Computed values

[DFT (r2SCAN)] SrAg₂Al₂ (space group P4/nmm): main component Vzz of the EFG tensor at Sr = 1.49 ×10²¹ V/m², ηQ(Sr) = 0.00, size of the Sr NMR quadrupolar coupling CQ = 11.0 MHz, highest NQR transition frequency for Sr = 1.83 MHz